Computed values

W substituting for Ga near the a-SiO2/a-InGaZnO4 interface (0.3 angstroms inside the InGaZnO4 (amorphous) from interface 1) was studied in TASK (remark: one site in one model; the glass itself may hold the carrier), where its transition level above valence band of amorphous InGaZnO4 (+2/+1) equals 1.80 eV.
Within HISS, substitutional C on an O site with added F near the amorphous HfO2/amorphous InGaZnO4 interface (6.1 angstroms inside the InGaZnO4 (amorphous) from interface 1) (remark: one site in one model; one charge is only metastable; includes a wider rearrangement of the stack; an unsure charge correction; the same calculation in HSE06 missed its lab check) is found to have a transition level above valence band of amorphous InGaZnO4 (+5/+4) of 8.51 eV and a transition level above valence band of amorphous InGaZnO4 (+5/+3) of 4.86 eV.
V_O with added N near the a-Al2O3/a-InGaZnO4 interface (2.0 angstroms inside the Al2O3 (amorphous) from interface 2) was studied in TASK (remark: one site in one model; the glass itself may hold the carrier; the passivant doesn't stay bonded at the defect; includes a wider rearrangement of the stack; an unsure charge correction; its depth differs with its charge; the same calculation in HSE06 missed its lab check), where its transition level above valence band of amorphous InGaZnO4 (+4/+1) equals 0.52 eV.